- trigonal LuH$_3$, Ca dopant on a Lu site (Ca$_{\mathrm{Lu}}$), 1/6 substitution: BEEF-vdW substitution energy E$_{sub}$ 1.7 eV
- CaCoGa4 in P21/m, Al substituting for Co, 1 in 4: WC (remark: doubtful: it includes the strain energy of another functional's geometry) substitution energy E$_{sub}$ 0.7 eV
- Sr$_2$Cu$_4$AlGe$_3$ in #21, Ni dopant on a Cu site (Ni$_{\mathrm{Cu}}$) (site 3 of 3), 1/12 substitution: r2SCAN substitution energy E$_{sub}$ -0.4 eV
- rutile GeO$_2$, Se dopant on a Ge site (Se$_{\mathrm{Ge}}$), 1/16 substitution: LDA substitution energy E$_{sub}$ 4.8 eV
- Ti3Al2 in R-3m, Zr substituting for Ti (next to 7 Al and 7 Ti), 1 in 21: PET-OMat-S (machine-learned potential) substitution energy E$_{sub}$ 0.2 eV
- Ga$_6$P$_4$AsSb in #6, S dopant on an As site (S$_{\mathrm{As}}$), 1/4 substitution: r²SCAN+D4 (remark: doubtful) substitution energy E$_{sub}$ 0.3 eV
- Y5Te in P4/mmm, Br substituting for Te, 1 in 4: PET-OMAD-S (machine-learned potential) substitution energy E$_{sub}$ 0.3 eV
- SrCa$_2$Zn$_2$ in #12, Ba dopant on a Sr site (Ba$_{\mathrm{Sr}}$), 1/5 substitution: r2SCAN substitution energy E$_{sub}$ 0.1 eV